Computed values

Ba2LaRhO6 (Fm-3m), (110) surface, 12.0 Å film | r2SCAN+D3(BJ) | DOS within ~0.2 eV of E_F: 0.291 states/eV per atom | degree of spin polarisation around E_F: -99.94 % | maximum local spin moment: 1.080 μB
Zn2CdSe2Te (#156), (11-20) surface plane, 8.4 Å thick film | r2SCAN+rVV10 | calculated direct gap E_g,dir: 2.051 eV
NbRuAu intermetallic (#63), (100) surface plane, 4.6 Å thick film | DFT (PBEsol) | DOS within ~0.2 eV of E_F: 1.002 states/eV per atom
CdPb3S2Se2 (#166), (11-20) surface plane, 6.2 Å thick film | DFT (PBEsol) | electron affinity (EA): 4.44 eV
La4Y2O9 (P1), N substituting for O (site 8 of 9), 1 in 18 | HISS | calculated E_LUMO − E_HOMO: 3.024 eV | total spin moment per cell: 1 μB | maximum local spin moment: 0.773 μB
Sc2TiO5 (Cmcm), (010) surface, 10.2 Å film | HSE06 hybrid DFT | electron affinity (EA): 2.93 eV
B2 ruthenium aluminide, Co substitutional on Ru, 1/16 substitution | optB86b-vdW (remark: doubtful: it includes the strain energy of another functional's geometry) | substitution energy: 0.06 eV
HfCoIn5 (P4/mmm), neutral In vacancy (12-fold site), 28-atom cell | r2SCAN meta-GGA | average displacement of first-nearest-neighbor atoms away from the defect site: -0.068 Å | largest host-atom relaxation distance: 0.162 Å
Ag2CrO2 (silver chromium oxide), (10-10) surface slab, ca. 10 Å thick, outermost silver exchanged for gold | r2SCAN meta-GGA | net spin moment: 0.54 μB/atom
Mg2TiO4 (P-1) | AM05 (remark: doubtful) | electron effective mass m*: 2.21 mₑ
LaSc3Zn4 intermetallic (#123), Hf substitutional on Sc (site 2 of 3), 1/12 substitution | r2SCAN meta-GGA | substitution energy: 0.85 eV
Ca2RuIr3Si4 (calcium ruthenium iridium silicide) (#115), La substitutional on Ca, 1/8 substitution | PET-MAD-S 1.6 (machine-learned potential) | substitution energy: -0.72 eV